Simulation summary

formula	symmetry	functional	result
Ti6ZnIn	P4/mmm	r²SCAN	wavelength of the reflectance dip 390 nm; reflectance at the dip minimum 49 %
B20 rhodium monosilicide	-	r²SCAN	mean Bader atomic volume of rhodium 15.4 Å3; mean Bader atomic volume of silicon 10.2 Å3
CsFe₃(SeO₃)₂F₆	P3̄m1	r2SCAN+U	site-projected magnetic moment of O 0.12 Bohr magnetons
Zr₃NbAl₂C₂	P3m1	r²SCAN	mean Bader charge on zirconium atoms 1.55 e; mean Bader charge on niobium atoms 1.09 e; mean Bader charge on aluminum atoms -0.77 e; mean Bader charge on carbon atoms -2.09 e
Cu2VO3(PO4)	Cm	r2SCAN+U	mean Bader charge on copper atoms 1.33 e; mean Bader charge on vanadium atoms 2.33 e; mean Bader charge on phosphorus atoms 3.89 e; mean Bader charge on oxygen atoms -1.27 e
KCd₃Cl₇·4H₂O	P2₁/m	r2SCAN+rVV10	number of 3p electrons per potassium atom in filled states 6.0; occupied K 3p band center relative to the valence band maximum -10.98 eV; number of 4d electrons per cadmium atom in filled states 10; occupied Cd 4d band center relative to the valence band maximum -6.41 eV; number of 2p electrons per oxygen atom in filled states 5.0; occupied O 2p band center relative to the valence band maximum -3.94 eV
BaAg₄In₂	I4/mcm	r²SCAN	unscreened plasma frequency 4.47 eV; root-mean-square Fermi velocity 6.09 ×10⁵ m/s; ρλ 16.2 ×10⁻¹⁶ Ω m²; ħω_p,min 4.01 eV; largest principal plasma frequency 5.27 eV; figure of merit ρλ along the optimal transport axis 11.4 ×10⁻¹⁶ Ω m²
thiospinel Ni₂CoS₄	-	r²SCAN	optical reflectivity R at 450 nm 46 %; optical reflectivity R at 550 nm 48 %; optical reflectivity R at 633 nm 47 %; optical reflectivity R at 650 nm 47 %
CrV3Se6	R3	r²SCAN	principal component of the electric field gradient at the chromium site 0.35 ×10²¹ V/m²; (Vxx − Vyy)/Vzz at the Cr site 0.00; magnitude of the Cr quadrupole coupling constant 1.27 MHz; highest zero-field quadrupole resonance frequency of the Cr nuclei 0.637 MHz
CuTa₂F₁₂	P1̄	r2SCAN+rVV10 shifted to the HSE06 gap	589 nm refractive index for polarization 30° off the c-axis 1.50; refractive index for 589 nm light polarised at an angle of 4° to the b-axis 1.52; n(589 nm) at 31° from the a axis 1.53
MnFe₂I₈	C2/m	r2SCAN+U+rVV10	electron mass parallel to the b-axis 2.3 mₑ; electron mass parallel to the c-axis 7.2 mₑ; conduction-band effective mass along the bc-plane normal 13 mₑ
IrPtZn₄Si₂	P6̄m2	r²SCAN	average volume per atom 14.8 Å³ per atom
YZrAs	P4/nmm	r²SCAN	number of 4d electrons per yttrium atom in filled states 2.1; centroid of the occupied Y 4d PDOS (EF = 0) -2.23 eV; number of 4d electrons per zirconium atom in filled states 3.2; centroid of the occupied Zr 4d PDOS (EF = 0) -1.75 eV; number of 4s electrons per arsenic atom in filled states 1.5; centroid of the occupied As 4s PDOS (EF = 0) -11.59 eV
langasite-type Ba₃Zn₃(TeO₆)(PO₄)₂	-	r²SCAN	E_f -2.43 eV per atom
ScAuGa	P6̄m2	r²SCAN	σ_abs/V for a small spherical nanoparticle in water at λ = 400–700 nm 16 μm²/μm³; σ_abs/V for a small spherical nanoparticle in water at λ = 700–1350 nm 5.1 μm²/μm³
Zn₃Ti₂O₇	Cmc2₁	r²SCAN	Eg (r2SCAN, no SOC) 2.96 eV
Y₈GeSe₃S₄	R3̄m	r²SCAN	shear modulus μ 52.1 GPa; elastic modulus 130 GPa; ν 0.25; ρ 5.24 g/cm^3; bulk modulus 86.8 GPa; universal elastic anisotropy index 1.2
YAuTe₂	Cc	r2SCAN+rVV10	energy above the ground-state hull 91 meV/atom; energy of cohesion 4.27 eV per atom; ρ 7.45 g/cm^3; formation energy with SOC -0.971 eV per atom
C14H28N2O8	P-1	r2SCAN+rVV10	elastic constant C45 6.7 GPa; elastic constant C46 -1.7 GPa; elastic constant C56 -1.0 GPa
NpPu₂N₃	Immm	HSE06	theoretical energy band gap 0.00 eV
YSc4In15	P4/mmm	r²SCAN	In–In nearest-neighbor distance 3.16 Å; nearest-neighbour Sc–In distance 3.17 Å; nearest-neighbour Y–In distance 3.20 Å
K₂PdVSe₄	Fddd	r2SCAN+rVV10	nearest-neighbour V–Se distance 2.31 Å; nearest-neighbour Pd–Se distance 2.47 Å; nearest-neighbour K–Se distance 3.35 Å
Sc₄AgAl₃	I4/mmm	r²SCAN	average interband ε₂ between 800 and 2500 nm 20
Y₃Ni₄Al₂	C2/m	r²SCAN	elastic constant C46 9.2 GPa
RbTlV₂Cl₈	R3̄	r2SCAN+U+rVV10	effective density of states for holes at T = 300 K 4.4e+20 per cm³; ΔE to next VB (same spin) 0.01 eV; absolute VBM↑–VBM↓ separation 1.31 eV
Pd2Zn5	C2/c	r²SCAN	bare Drude plasma energy 6.63 eV; smallest principal value of unscreened ħω_p 5.92 eV; lowest plasmon frequency 11.39 eV; plasmonic figure of merit −ε′/ε″ at 633 nm 1.3; solar energy absorption of an opaque layer 26 %; visible light transmittance of a 10 nm film 37 %
Cr2ZnC	P63/mmc	r²SCAN	logarithmic volume derivative of the magnetic moment 2.02; bulk modulus 147 GPa
SrCu₂Ag	R3m	r²SCAN	principal component of the electric field gradient at the strontium site -5.75 ×10²¹ V/m²; (Vxx − Vyy)/Vzz at the Sr site 0.00; magnitude of the Sr quadrupole coupling constant 42.4 MHz; highest zero-field quadrupole resonance frequency of the Sr nuclei 7.06 MHz; principal component of the electric field gradient at the silver site 9.98 ×10²¹ V/m²; (Vxx − Vyy)/Vzz at the Ag site 0.00
Mg₂Ir₃PdSn₄	P4̄m2	r²SCAN	Pd 4d contribution to N(EF) in states per eV per Pd atom 0.13; Ir 5d contribution to N(EF) in states per eV per Ir atom 0.50; Sn 5s contribution to N(EF) in states per eV per Sn atom 0.056; Sn 5p contribution to N(EF) in states per eV per Sn atom 0.37
BeVF₄	Cmcm	r2SCAN+U	energy above the ground-state hull 33 meV/atom; ρ 3.29 g/cm^3
Zr6RhZn5	Immm	r²SCAN	average interband ε₂ between 800 and 2500 nm 41
Ta₆CrRh	I4/mmm	r²SCAN	principal component of the electric field gradient at the chromium site -6.43 ×10²¹ V/m²; (Vxx − Vyy)/Vzz at the Cr site 0.00; magnitude of the Cr quadrupole coupling constant 23.3 MHz; highest zero-field quadrupole resonance frequency of the Cr nuclei 11.7 MHz; principal component of the electric field gradient at the rhodium site 0.88 ×10²¹ V/m²; (Vxx − Vyy)/Vzz at the Rh site 0.00